First-principles data

the aqueous-phase hydrolysis of the Si-O linkage by water in the SiF3-OSi(OH)3 cluster representing SiO2 (microsolvated with 1 extra H2O, in neat H2O, associative (via adduct)) was studied in ωB97M-V/SMD//B3LYP-D4 (remark: this method missed its lab check; the vibrations don't confirm a saddle), where its ΔE_el of the H-transfer transition state TS3 vs. separated reactants equals -5.4 kJ/mol.
the breaking of the Ge-O bond in a cluster model of GeO2, Ge(OH)3-OGe(OH)3, on reaction with H3PO4 in the aqueous phase (associative attack at 1 molar etchant, with 6 more water molecules included explicitly) was studied in ωB97M-V/SMD//B3LYP-D4 (remark: this method missed its lab check; no saddle was found, so a constrained structure stands in for it), where its third-step (Ge–O bond scission) transition-state electronic energy relative to the reactants at infinite separation equals -47.4 kJ/mol.